First-principles data

1. LaYGa2Zn2 [P-3m1]: BLYP density of states within about 0.2 eV of the Fermi energy 0.554 states/eV per atom
2. PrFe2 [Fd-3m]: DFT-PBEsol (remark: doubtful) density of states within about 0.2 eV of the Fermi energy 2.354 states/eV per atom, degree of spin polarisation around EF -72.07 %, largest local magnetic moment (spin contribution) 1.923 μ_B
3. A15 Ta3Sn, biaxially strained by -1.2% in the (001) plane: DFT-r2SCAN density of states within about 0.2 eV of the Fermi energy 1.054 states/eV per atom, strain energy Es 5.021 meV per atom, direction-averaged in-plane stress σip (positive for tension) -4.057 GPa
4. Mo2Si3C5 [R3m], uniaxial strain ε = -1.5% along [0001]: HISS density of states within about 0.2 eV of the Fermi energy 0.211 states/eV per atom, strain energy Es 3.687 meV per atom, uniaxial stress (+ tensile, − compressive) -7.103 GPa
5. CsCl-type MnPd: HISS (remark: not the ground state) density of states within about 0.2 eV of the Fermi energy 0.354 states/eV per atom, degree of spin polarisation around EF -23.14 %, largest local magnetic moment (spin contribution) 4.564 μ_B [experimental value: MnPd (CuAuI type, P4/mmm): ordered moment = 4.4 μB (for Mn, 298 K, neutron diffraction)]
6. Zr2TiTe6 [C2/m]: rev-vdW-DF2 density of states within about 0.2 eV of the Fermi energy 0.350 states/eV per atom
7. Pt5IrGe2Si [Amm2]: DFT (LDA) density of states within about 0.2 eV of the Fermi energy 0.302 states/eV per atom
8. HfZrRuZn [I4/mmm], lattice parameters set to HfNbRuZn values: DFT-r2SCAN density of states within about 0.2 eV of the Fermi energy 0.292 states/eV per atom
9. PdAlO2 [R-3m]: DFT-PBEsol density of states within about 0.2 eV of the Fermi energy 0.122 states/eV per atom, arithmetic mean of the Voigt and Reuss shear moduli 99.72 GPa, isotropic Young's modulus in the Voigt–Reuss–Hill (VRH) scheme 257.3 GPa, elastic constant C11 342.0 GPa, elastic constant C12 109.0 GPa, elastic constant C13 85.72 GPa
10. RuZn3 [Pmmm]: HISS density of states within about 0.2 eV of the Fermi energy 0.377 states/eV per atom, avg. Fermi velocity vF 6.837 10⁵ m/s
11. Ni3InC [Pm-3m]: DFT-r2SCAN density of states within about 0.2 eV of the Fermi energy 0.420 states/eV per atom
12. Ag3AsSe4 [P-43m]: DFT-r2SCAN density of states within about 0.2 eV of the Fermi energy 0.386 states/eV per atom
13. VPdNi2Ge2 [P4mm]: HISS density of states within about 0.2 eV of the Fermi energy 0.425 states/eV per atom
14. LiAuTe2 [P3m1]: OFR2 density of states within about 0.2 eV of the Fermi energy 0.579 states/eV per atom, avg. Fermi velocity vF 5.245 10⁵ m/s
15. LiCo2P2 [I4/mmm]: vdW-DF3-opt2 density of states within about 0.2 eV of the Fermi energy 0.558 states/eV per atom
16. LuAuGe [P63mc], uniaxial strain ε = -2% along [1-100]: DFT (LDA) density of states within about 0.2 eV of the Fermi energy 0.205 states/eV per atom